DFT results

crystal; space group; case; functional; result; expt.
Ba4PbP; P4/mmm, No. 123; -; GGA-PBEsol; volume 41.4 Å³ per atom; -
Co2GaGe; Fm-3m, No. 225; -; WC; volume 11.8 Å³ per atom; -
Ti2AgAu; Pmm2, No. 25; 1/1 superlattice; PBEsol+DMFT; "largest lasting moment of a d shell in the paramagnet 0.634 μB; largest instantaneous moment of a d shell 1.770 μB; mass enhancement of the quasiparticles 1.653"; -
Sc2AgMg; Cmcm; -; HSE; density of states within about 0.4 eV of the Fermi level 0.587 states/eV per atom; -
Co2AlGaGe2; P21/c; 2 + 2 superlattice; BEEF-vdW; volume 14.9 Å³ per atom; -
Pt6AgAu; P4/mmm, No. 123; 2/2 superlattice; r²SCAN; formation energy 0.02 eV per atom; -
SnAt2; -; sheet, two layers, parallel, At over At; rVV10; ionization potential 5.41 eV; -
Ta2WAl; P4/mmm, No. 123; -; MS-B86bl; density of states within about 0.4 eV of the Fermi level 0.567 states/eV per atom; -
SiGeS2Se2; C2/m, No. 12; 1/1 superlattice; r2SCAN+D3(BJ); mean electron effective mass 0.81 electron masses; -
strontia (SrO); P6_3/mmc, No. 194; -; DFT-LDA; "elastic constant C44 45.35 GPa; Poisson's ratio (Hill average) 0.277; longitudinal speed of sound in a polycrystal 5.645 km/s; transverse speed of sound in a polycrystal 3.137 km/s; elastic Debye temperature 412.1 K"; "SrO (cubic, Fm-3m): Poisson's ratio = 0.21 (polycrystal, 293 K); SrO (phase not stated): longitudinal speed of sound = 5.846 km/s (160 K, Hill average of single-crystal elastic constants); SrO (rock salt, Fm-3m): transverse speed of sound = 3.423 km/s (single crystal, 298 K, Hill average from single-crystal constants, ultrasonic pulse), Debye temperature = 438.1 K (298 K, from elastic constants, Hill average of single-crystal elastic constants, ultrasonic pulse)"
CoCuF4; Cmmm, No. 65; 1/1 superlattice; PBEsol+DMFT; "largest lasting moment of a d shell in the paramagnet 2.919 μB; largest instantaneous moment of a d shell 2.933 μB"; -
HfTi6In; P-6m2, No. 187; -; WC; density of states within about 0.4 eV of the Fermi level 1.271 states/eV per atom; -
Pd4Ag2ZnHg; Pmmm, No. 47; 3/3 superlattice; HSE; density of states within about 0.4 eV of the Fermi level 0.189 states/eV per atom; -
TaNiPt; Amm2; 1 + 1 superlattice; MS2; theoretical band gap 0.00 eV; -
zirconium(IV) sulfide (ZrS2); Fm-3m, No. 225; -; r²SCAN; volume 20.4 Å³ per atom; -
Mg2C3; C2/m; -; GGA-PBEsol; formation energy 0.20 eV per atom; Mg2C3 (Pnnm): formation enthalpy = 79.5 kJ/mol (298 K)
ordered Ba2Zn0.5Cd0.5; P4/nmm, No. 129; 2/2 superlattice; GGA-PBEsol; formation energy -0.17 eV per atom; -
VSn; P6/mmm, No. 191; -; r²SCAN; volume 19.7 Å³ per atom; -
ordered InTe0.5Se0.5; R3m, No. 160; -; PET-OMat-S (machine-learned potential); "shear modulus (Hill average) 13.65 GPa; Young's modulus (Hill average) 36.26 GPa; elastic constant C11 54.83 GPa; elastic constant C12 30.58 GPa; elastic constant C13 23.08 GPa; elastic constant C33 53.41 GPa"; -
ordered In2Te0.5S0.5; Amm2, No. 38; -; HSE12s; volume 28.3 Å³ per atom; -
Ti3In; Pmmn, No. 59; -; DFT-LDA; density of states within about 0.4 eV of the Fermi level 1.169 states/eV per atom; -
Ag5Sn; Cmmm, No. 65; -; LAK; "reflectance at 589 nm 74.45 %; refractive index at 589 nm 1.483; extinction coefficient at 589 nm 4.130; refractive index at 193 nm 0.860; extinction coefficient at 193 nm 1.361"; -
Ir2TeSeF2; P3m1, No. 156; 1/1 superlattice; RPA@r2SCAN; formation energy -0.62 eV per atom; -
CsAlBiH; P3m1, No. 156; -; PET-MAD-S 1.6 (machine-learned potential); volume 30.2 Å³ per atom; -